Calculated properties

Fd-3m LuIr2(100) on Pnma Sb2S3(100) by r2SCAN+rVV10 → closest atomic contact across the interface 2.25 Å, potential step due to the interface dipole -1.77 eV
cubic HoS (100)/monoclinic LaTaO₄ (100) stack by r2SCAN+rVV10 → closest atomic contact across the interface 2.19 Å, potential step due to the interface dipole 0.29 eV
N-doped TiSi(001)/Si(111) interface (N on Si site), incorporated dose: 0.49x10^14 at/cm2 by r2SCAN meta-GGA (remark: another sort of site lies lower; an idealized interface; this method failed its lab check) → change in n-type Schottky barrier height (doped − undoped) -0.04 eV
SrZrO₃/BaZrO₃ heterojunction on a (001) LaInO₃ substrate by a dielectric-dependent hybrid+SOC (remark: this method failed a lab check: barrier for electrons) → conduction-band edge of the second layer above that of the first layer -0.515 eV
film of Ta₂B on InAlP₂ (001) by r2SCAN meta-GGA → energy per unit interface area 1.07 J/m²
baddeleyite-structured ZrO₂ (111) covered by Ag (001) by r2SCAN+rVV10 with HSE06 band edges → electron injection barrier 1.20 eV
film of WNi₄ on InGaAs₂ (001) by r2SCAN meta-GGA → energy per unit interface area 0.64 J/m²
tellurium sitting on arsenic or phosphorus sites where the In₀.₅Al₀.₅As layer meets the underlying InP(001), incorporated dose: 1.43x10^14 at/cm2 by r2SCAN meta-GGA → E_seg (relative to bulk InP) 0.00 eV, E_seg (relative to bulk In₀.₅Al₀.₅As) -0.11 eV, energy of partitioning from InP into In₀.₅Al₀.₅As 0.11 eV